## FeKS₃ (R3̄m)
PET-OMat-S (machine-learned potential) results
shear modulus (VRH average): 7.27 GPa
E_Hill: 20.16 GPa
stiffness matrix element C11: 54.53 GPa
stiffness matrix element C12: 36.12 GPa
stiffness matrix element C13: 17.63 GPa
stiffness matrix element C33: 33.15 GPa

## HgSnS (P3m1)
PET-OMAD-S (machine-learned potential) results
shear modulus (VRH average): 9.73 GPa
E_Hill: 26.61 GPa
stiffness matrix element C11: 50.18 GPa
stiffness matrix element C12: 22.69 GPa
stiffness matrix element C13: 28.07 GPa
stiffness matrix element C33: 43.27 GPa

## Al₃Ag₇ (Pmm2)
PET-MAD-S 1.6 (machine-learned potential) results
shear modulus (VRH average): 20.13 GPa
E_Hill: 56.06 GPa
VRH Poisson's ratio: 0.392
polycrystalline longitudinal elastic wave velocity v_l: 3.710 km/s
transverse wave speed c_T in a polycrystalline solid: 1.562 km/s
Debye temperature (elastic): 205.2 K

## Co2Ni3Pt5Cu6 (P1)
EAM (force field) results
shear modulus (VRH average): 51.47 GPa
E_Hill: 140.2 GPa
maximum zone-centre phonon frequency ω_max of the modelled cell: 271.6 cm-1
mixing enthalpy with respect to Cm CoNi₄Cu₃ and Cm CoPt₄Cu₃: -62.90 meV per atom
VRH Poisson's ratio: 0.362
polycrystalline longitudinal elastic wave velocity v_l: 4.101 km/s

## ordered Hg₀.₂₅Zn₀.₇₅Se (Pmn2₁)
PET-OMat-S (machine-learned potential) results
shear modulus (VRH average): 22.49 GPa
E_Hill: 58.87 GPa
VRH Poisson's ratio: 0.309

## Al5PSb2As2 (Cm)
PET-MAD-S 1.6 (machine-learned potential) results
shear modulus (VRH average): 35.54 GPa
E_Hill: 89.34 GPa
maximum zone-centre phonon frequency ω_max of the modelled cell: 407.0 cm-1
mixing enthalpy with respect to Imm2 Al₅PAs₄ and Imm2 Al₅PSb₄: 22.27 meV per atom
VRH Poisson's ratio: 0.257
empirically estimated Vickers hardness: 5.366 GPa

## La2PSe (C2/c)
PET-OMAD-S (machine-learned potential) results
shear modulus (VRH average): 23.86 GPa
E_Hill: 63.94 GPa
maximum zone-centre phonon frequency ω_max of the modelled cell: 234.2 cm-1
VRH Poisson's ratio: 0.340
polycrystalline longitudinal elastic wave velocity v_l: 4.080 km/s
transverse wave speed c_T in a polycrystalline solid: 2.009 km/s

## InSiS₃ (C2/m)
PET-OMat-S+D3(BJ) (machine-learned potential) results
shear modulus (VRH average): 20.87 GPa
E_Hill: 51.95 GPa
VRH Poisson's ratio: 0.244